Simulation summary

1. SrNi2F6 (P-31m, trigonal), (11-20) surface plane, 5.2 Å thick film: GGA-PBEsol net moment 0.4 μB/atom
2. Zr2V3Al (R-3m, rhombohedral), Mo on the Zr site, x_Mo = 25%: r²SCAN density of states within about 0.4 eV of the Fermi level 1.267 states/eV per atom
3. Pt5Ni4, film with its surfaces parallel to the (001) planes, ≈8-Å-thick layer, film plane {210} in the underlying cubic frame, outermost Ni exchanged for Ir: GGA-PBEsol mean distance to the nearest neighbour 2.564 Å, height between the outermost atoms 6.519 Å, distance from a replaced site to the nearest atom of the rest of the film 2.540 Å
4. MgZrPdCu (F-43m, cubic), (110) surface plane, 6.8 Å thick film: HSE (remark: doubtful) density of states within about 0.2 eV of the Fermi level 0.442 states/eV per atom
5. Mg4Pt2PdZn (C2/m): r²SCAN volume 16 Å³/atom
6. Cd5ZnS5Se (Cm): GGA-PBEsol shear modulus (Hill average) 18.59 GPa, Young's modulus (Hill average) 50.64 GPa, Poisson's ratio (Hill average) 0.362
7. Sr2Pd (I4/mcm, tetragonal), (100) surface plane, 3.7 Å thick film: HISS work function 2.4 eV
8. La6AlSb2 (P-62m, hexagonal), (10-10) surface plane, 22.0 Å thick film: HSE12 density of states within about 0.2 eV of the Fermi level 0.940 states/eV per atom